Q: What does transition-state theory with Eckart tunneling on PW6B95-D3(BJ)//ωB97X-D3(BJ) give for the gas-phase ligand-exchange reaction In(CH<sub>3</sub>)<sub>3</sub> + Si<sub>2</sub>H<sub>6</sub> → InH(CH<sub>3</sub>)<sub>2</sub> + CH<sub>3</sub>SiH<sub>2</sub>SiH<sub>3</sub> (remark: not checked against measurements)?
A: The log10 of the rate constant in cm³ molecule⁻¹ s⁻¹ (100 °C, high-pressure limit) is -31.2, the log10 of the rate constant in cm³ molecule⁻¹ s⁻¹ (200 °C, high-pressure limit) is -27.8, the log10 of the rate constant in cm³ molecule⁻¹ s⁻¹ (300 °C, high-pressure limit) is -25.5 and the log10 of the rate constant in cm³ molecule⁻¹ s⁻¹ (400 °C, high-pressure limit) is -23.9.

Q: What does CCSD(T)//ωB97X-D3(BJ) give for gaseous SnF3Cl (name: chlorotrifluorotin) (remark: not checked against measurements)?
A: The vertical ionization energy is 13.29 eV, the adiabatic ionization energy is 12.49 eV, the vertical electron affinity is 1.31 eV, the adiabatic electron affinity is 2.39 eV and the anion vertical detachment energy is 3.87 eV.

Task: estimate the HISS result for near-interfacial O_i defect in an a-SiO<sub>2</sub>/a-InGaZnO<sub>4</sub> stack (1.1 Å from interface 2 in a-InGaZnO<sub>4</sub>, bonded to 3 In for q = +2 and to 1 Ga + 2 Zn for q = -2) (remark: one site in one model; a metastable level in HSE06; not converged with the cell's size; the same calculation in HSE06 missed its lab check).
Answer: transition level above valence band of amorphous InGaZnO4 (-1/-2) 2.22 eV

Q: What does r2SCAN+rVV10 give for the reaction MoO2Cl2 → MoO2Cl2* (between the inhibitors) at a full inhibitor layer of ethanethiol (bound by EtSH → C2H5S* + ½ H2; 5.9 per nm²), less one molecule per cell, on clean (110) facet of Mo (cell footprint 1.54 nm²) (remark: not checked against measurements)?
A: The reaction energy (from the separated reactants to the adsorbed products) is -3.64 eV.

Task: estimate the HSE06 + Boltzmann transport with a constant mean free path result for marcasite-type CoAs<sub>2</sub> (r2SCAN-relaxed structure, c < a < b) (remark: the same calculation in r2SCAN missed its lab check; so anisotropic that a polycrystal's value can lie far from the mean).
Answer: apparent carrier density from the size of the mean Hall coefficient at 295 K 8.95 ×10²² cm⁻³ and Hall mobility at 295 K per nm of mean free path 0.287 cm²/(V s)

Task: estimate the rev-vdW-DF2//r2SCAN+rVV10 result for the reaction Ga(acac)* + F* + Sn(acac)2(g) → Ga(acac)2* + SnF(acac)(g) at the added Ga atom (originally bonded to 6 F) on GaF<sub>3</sub>(01-12) with one added GaF<sub>3</sub> unit (simulation cell with a 2.01 nm² cross-section parallel to the surface) (remark: not checked against measurements; a state may be metastable).
Answer: reaction energy of the ligand's uptake -1.10 eV

Task: estimate the PBEsol on HSE06+D3(BJ) geometries result for the model's only O atom bonded to one H and one Hf in the amorphous HfO2 in a stack of amorphous HfO<sub>2</sub> on single-layer WSe<sub>2</sub> (remark: atoms' shifts narrowly missed their lab check; one small model of the interface).
Answer: initial-state O 1s binding-energy shift (relative to the mean line inside the amorphous HfO2) -0.76 eV

Q: What does ωB97X-D3(BJ) give for gaseous TiF3(OH)⁻ (doublet, anion of: trifluoro(hydroxo)titanium)?
A: The zero-point energy is 0.486 eV, the lowest harmonic wavenumber is 116 cm-1 and the highest harmonic wavenumber is 3879 cm-1.

Q: What does LAK on r2SCAN geometries give for an O atom (bonded to 3 In and 1 Zn; 3.24 Å from the defect) at an O vacancy holding one H (charge +1; as H on metal; the missing O was bonded to 3 In and 1 Zn; nearest metals In at 1.9 Å, In at 2.5 Å, Zn at 2.6 Å, In at 2.7 Å and In at 3.3 Å) in amorphous In-Ga-Zn-O (In:Ga:Zn = 2:1:1) (remark: such values missed their lab check; a learned potential made the glass; includes a lasting rearrangement of the glass)?
A: The quadrupole coupling C_Q of ¹⁷O is 2.16 MHz.

Q: What does HISS give for O-vacancy defect in a-In-Ga-Zn-O of metal composition In:Ga:Zn = 2:1:2 (atomic) (number of atoms: 161, sample index: 4) (remark: a learned potential made the glass; not checked against measurements; corrected for the glass's own relaxation)?
A: The transition level below conduction band (+2/0, between each charge's most stable site) is 0.09 eV.

Q: What does r2SCAN ΔSCF on r2SCAN+rVV10 geometries give for a C atom (in a molecule with no bond to the surface; bonded to 3 H and Si; one of 3 alike) of intact adsorbed trimethyl(pyrrolidino)silane on α-cristobalite SiO2(101) with 4.9 single silanols per nm² (coverage 0.61 per nm²) (remark: its lab check passed, but had no case like this)?
A: The core-level C 1s binding energy (from the vacuum level of the adsorbate-free surface, calibrated to one measured line) is 289.62 eV.

Task: estimate the DFT (r2SCAN) result for an O atom (bonded to 3 In; 3.41 Å from the defect) at an O vacancy holding one H (charge +1; as H on metal; the missing O was bonded to 3 In; nearest metals In at 1.9 Å, In at 2.3 Å, In at 2.4 Å, In at 3.4 Å and In at 4.0 Å) in non-crystalline In<sub>2</sub>O<sub>3</sub> (remark: such values missed their lab check; a learned potential made the glass).
Answer: quadrupole coupling C_Q of ¹⁷O 4.99 MHz and field-gradient asymmetry η 0.06

Q: What does RPBE//rev-vdW-DF2 give for C<sub>2</sub>H<sub>2</sub>(ads) → 2 CH(ads) on Al<sub>3</sub>Ta(110) with Al termination (remark: not checked against measurements)?
A: The reaction energy (each species adsorbed separately) is 0.25 eV.

Task: estimate the PBEsol ΔSCF on HSE06 geometries result for an added F atom (bonded to 1 Al at 1.73 Å and 1 In at 2.30 Å with an angle of 117°; 2.3 Å into the amorphous Al2O3 from the interface) at an O vacancy with added F (charge +1; 2.3 Å into the amorphous Al2O3 from the interface) in a stack of a-Al<sub>2</sub>O<sub>3</sub>-coated a-InGaZnO<sub>4</sub> (remark: atoms' shifts narrowly missed their lab check; one small model of the interface).
Answer: core-level F 1s binding energy (from the valence band maximum of amorphous InGaZnO4, calibrated to one measured line) 684.27 eV

Task: estimate the rev-vdW-DF2//r2SCAN+rVV10 result for the removal of one surface atom as Ru(g) on Cl-covered Ru(0001) at a coverage of 5.3 Cl atoms/nm², starting from the clean surface (simulation cell with a 0.76 nm² cross-section parallel to the surface) (remark: not checked against measurements; an upper bound).
Answer: removal energy (at the easiest site found, with any ligands taken from the surface) 8.57 eV

Task: estimate the DFT (r2SCAN) result for an O atom (bonded to 2 In and 1 Zn; to 3 In and 1 Zn without the defect; 3.27 Å from the defect) at an O vacancy (charge +2; the missing O was bonded to 1 In, 1 Ga and 1 Zn; nearest metals Zn at 2.4 Å, Ga at 2.7 Å, In at 2.8 Å, Zn at 3.2 Å and Zn at 3.3 Å) in amorphous In-Ga-Zn-O (In:Ga:Zn = 5:1:6) (remark: such values missed their lab check; a learned potential made the glass).
Answer: quadrupole coupling C_Q of ¹⁷O 3.01 MHz and field-gradient asymmetry η 0.60

Task: estimate the DFT (r2SCAN) result for a Fe<sub>i</sub> center in 4H-SiC (total spin moment of 3 μB in the +1 charge state and 2 μB in the 0 charge state, with a metastable structure in the +1 charge state) (remark: the carrier changes its orbital on the way; from an extrapolated curve; such barriers missed their lab check, and real ones can be far lower).
Answer: classical capture barrier from the configuration-coordinate curves (electron capture at charge +1) 1.47 eV and classical capture barrier from the configuration-coordinate curves (hole capture at charge 0) 0.41 eV

Q: What does hybrid DFT (HSE06) give for an O vacancy in amorphous In-Zn oxide (In:Zn = 1:3) (mean over 6 sites with 2 In + 2 Zn around the O site) (remark: a learned potential made the glass; not checked against measurements; the RPA puts such levels lower in energy; leaves out sites that trap nothing; some of its traps are shallow in r2SCAN, and may ionise in a larger cell)?
A: The transition level below conduction band (+2/0, after any downhill hop at each charge) is -0.22 eV.

Task: estimate the DFT (r2SCAN) result for a v<sub>Ga</sub> center in beta-Ga<sub>2</sub>O<sub>3</sub> (Ga site with 4 O ligands, mean bond length 1.84 Å, net spin moment 2 μB when the charge is +1 and 1 μB when it is 0) (remark: the same atoms are lower as another defect; one charge is never the lowest (negative U); the spin is unsure; such energies were too low in their lab check).
Answer: vertical emission energy if radiative (electron capture at charge +1) 1.18 eV

Task: estimate the ωB97M-V//ωB97X-D3(BJ) result for gaseous Mo(OMe)3⁺ (singlet, cation of: trimethoxomolybdenum) (remark: a ground state's spin is unsure).
Answer: electronic energy of the triplet relative to the singlet 0.22 eV

Q: What does harmonic transition-state theory on r2SCAN+rVV10//rev-vdW-DF2 give for SiH<sub>4</sub>* + F* → SiH<sub>3</sub>* + HF* on Ru/Si-terminated CsCl-type RuSi(110) (remark: the same calculation in rev-vdW-DF2 missed its lab check on barriers)?
A: The log10 of the forward rate constant in s⁻¹ (200 °C, per site at unit coverages) is -0.6, the log10 of the forward rate constant in s⁻¹ (300 °C, per site at unit coverages) is 1.8, the log10 of the forward rate constant in s⁻¹ (400 °C, per site at unit coverages) is 3.5 and the log10 of the backward rate constant in s⁻¹ (300 °C, per site at unit coverages) is 8.5.

Q: What does transition-state theory on r2SCAN+rVV10 give for the reaction [C2H5O]* + MoCl5 → Cl* + [C2H5O]MoCl4 at a full inhibitor layer of ethanol (bound by EtOH + OH* → C2H5O* + H2O; 3.4 per nm²) on OH-terminated a-MoO<sub>3</sub> (4.1 OH/nm²) as a model for molybdenum native oxide (lateral cell area 1.46 nm², under 10 Pa of gas) (remark: not checked against measurements; from a constrained structure, not a true saddle; in the adsorbed product the ligand only bridges to the surface; one patch of a glass that a learned potential made; the products lie above the transition state; with estimated vibrations)?
A: The log10 of the reverse rate constant in s⁻¹ (400 °C) is 11.3.

Q: What does r2SCAN+rVV10//PBE0-D3(BJ) give for the gas-phase reaction Al(N(CH3)2)2(hfac) → Al(CH3NCH2)(hfac) + HN(CH3)2 (hfac: hexafluoroacetylacetonate) (remark: not checked against measurements)?
A: The reaction enthalpy at 298 K is 289.3 kJ/mol.

Q: What does r2SCAN with semicore states give for an O atom (bonded to 2 In and 1 Ga at 1.83 to 2.12 Å) in amorphous In-Ga-Zn-O (In:Ga:Zn = 2:2:1) (pristine, quenched model 3) (remark: such values missed their lab check; a learned potential made the glass)?
A: The quadrupole coupling C_Q of ¹⁷O is 3.99 MHz.

Q: What does RPBE//rev-vdW-DF2 give for the reaction CH3NH2* → CH3* + NH2* on Si-terminated ZrSi2(021) (axes c < a < b)?
A: The activation barrier from the adsorbed reactant is 1.42 eV and the energy of the transition state relative to the gas-phase reactant is 0.97 eV.

Q: What does DFT (r2SCAN) give for a Ga atom (bonded to 5 O; 3.93 Å from the defect) at an O vacancy (charge +2; the missing O was bonded to 4 In; nearest metals In at 2.4 Å, In at 2.6 Å, In at 2.6 Å, In at 2.7 Å and Ga at 3.8 Å) in amorphous In-Ga-Zn-O (In:Ga:Zn = 3:2:1) (remark: such values missed their lab check; a learned potential made the glass)?
A: The quadrupole coupling C_Q of ⁷¹Ga is -6.5 MHz and the field-gradient asymmetry η is 0.72.

Q: What does DFT (r2SCAN) give for an O atom (bonded to 1 In and 2 Ga; 3.98 Å from the defect) at an O vacancy holding one H (charge +1; as H on metal; the missing O was bonded to 1 Ga and 3 Zn; nearest metals Ga at 1.7 Å, Zn at 2.1 Å, Zn at 2.1 Å, Zn at 2.3 Å and Ga at 3.0 Å) in amorphous In-Ga-Zn-O (In:Ga:Zn = 1:3:2) (remark: not checked against measurements; a learned potential made the glass; without the cell's charged background, about 0.2 eV higher per unit of positive charge; with the core hole its sign may differ)?
A: The initial-state O 1s binding-energy shift (relative to its element's mean in the defect-free film) is -0.47 eV and the initial-state O 1s binding-energy shift (relative to the same atom without the defect) is 0.06 eV.

Q: What does DFT-LDA give for tetragonal (P42/nmc) Hf0.5Zr0.5O2 with Co on 3.12% of the cation sites and compensating vacancies on 1.56% of the O sites (stress-free, one quasi-random Zr16Hf15CoO63 cell) (remark: not checked against measurements)?
A: The shortest edge of the pseudocubic cell is 5.017 Å, the middle edge of the pseudocubic cell is 5.018 Å and the longest edge of the pseudocubic cell is 5.094 Å.

Task: estimate the PBE0-D3(BJ) on r2SCAN+rVV10 geometries result for one NH3 molecule in phosphosilicate glass with one P to eight Si (modelled as Si32P4O74) (at one cell's lowest site, centred 2.22 Å from the nearest atom of the undisturbed glass, closest contact H to O 1.91 Å) (remark: not checked against measurements; the glass is a bond-switching model).
Answer: solution energy (from the free gas, negative if bound) -0.73 eV

Q: What does DFT (r2SCAN) give for S on O's site in monoclinic ZrO2 (space group P21/c) (in its lowest form at each charge) (remark: not checked against measurements)?
A: The transition level above valence band (+2/0) is 1.35 eV, the pressure coefficient of the transition level's height above the valence band (+2/0) is -14 meV/GPa and the pressure coefficient of the transition level's depth below the conduction band (+2/0) is 15 meV/GPa.

Q: What does DFT (r2SCAN) give for a Zn atom (neighbours O at 1.92, 1.93, 1.98 and 2.16 Å; nearest metal Ga at 2.86 Å; 5.1 Å from the defect) at an O vacancy (charge +1; the missing O was bonded to 1 Ga and 3 Zn; nearest metals Ga at 1.6 Å, Zn at 2.3 Å, Zn at 2.4 Å, Zn at 2.5 Å and Ga at 3.5 Å) in amorphous Ga-Zn-O with Ga:Zn = 1:2 (remark: a learned potential made the glass; this form is never the stable one in HSE06)?
A: The net s spin on the atom (in its PAW sphere) is 0.002 electrons, the net p spin on the atom (in its PAW sphere) is 0.003 electrons and the net d spin on the atom (in its PAW sphere) is 0.003 electrons.

Task: estimate the r2SCAN+rVV10//rev-vdW-DF2 result for Al(CH<sub>3</sub>)<sub>2</sub>Cl(a) → Al(CH<sub>3</sub>)<sub>2</sub>(a) + Cl(a) on the Rh(211) facet (remark: this method puts whole depositions too far uphill; the slab's lower magnetic state isn't used).
Answer: reaction energy (each species adsorbed separately) -0.69 eV